Calculated properties

Q: What does r2SCAN meta-GGA give for Sc2CuRh3Si4 (C222, #21)?
A: The density of states within about 0.4 eV of the Fermi level is 0.414 states/eV per atom, the highest zone-centre vibration of the computed cell is 510.0 cm⁻¹ and the energy of mixing from ScRh2Si2 and ScCu2Si2 in the I4/mmm structure is 19.69 meV/atom.